Crystal	Symmetry	Case	Theory	Remark	Result
Ru2Al3	I4/mmm, No. 139	Cu substitutional on Ru	GGA-PBEsol	not checked against measurements	ΔEf relative to the most stable Cu site (Ru-rich limit set by E_f = 0 for a native defect) 1.68 eV; ΔEf relative to the most stable Cu site (Al-rich limit set by E_f = 0 for a native defect) 0.00 eV; relative formation energy of Cu (most stable site = 0) at chemical potentials midway between the two limits 0.00 eV
ZrSi2	Cmcm, No. 63	off-center Cu on the Zr site	GGA-PBEsol	not checked against measurements	ΔEf relative to the most stable Cu site (Zr-rich limit set by E_f = 0 for a native defect) 4.67 eV; ΔEf relative to the most stable Cu site (Si-rich limit set by E_f = 0 for a native defect) 0.00 eV; relative formation energy of Cu (most stable site = 0) at chemical potentials midway between the two limits 1.94 eV
WSi2	I4/mmm, No. 139	Cu substitutional on W	GGA-PBEsol	not checked against measurements	ΔEf relative to the most stable Cu site (W-rich limit set by E_f = 0 for a native defect) 5.59 eV; ΔEf relative to the most stable Cu site (Si-rich limit set by E_f = 0 for a native defect) 0.00 eV; relative formation energy of Cu (most stable site = 0) at chemical potentials midway between the two limits 1.65 eV